{"formula": "TaRe", "sg": "Pm-3m", "xc": "DFT-r2SCAN", "G [GPa]": 160, "Young's modulus (Y) [GPa]": 407}